Simulation summary

DFT-PBEsol run on InGa5Al2P6Sb2 in Fmm2 finished: volume = 22.7 A^3/atom
DFT-PBEsol run on monoclinic GeSiN₂O in #8 finished: a = 5.649 Å, lattice constant b = 9.142 Å, unit-cell parameter c = 5.007 Å
DFT-PBE run on tetragonal CaPd₂Ge₂ in #139, (100) surface, film 8.7 angstroms in thickness finished: work function Φ = 4.03 eV
PET-OMat-S (machine-learned potential) run on CuAu-I ordered In₀.₅Ga₀.₅As in #115, neutral interstitial Li atom (Liᵢ), vs. pure elements, 32 atoms/cell finished: formation enthalpy = -0.52 eV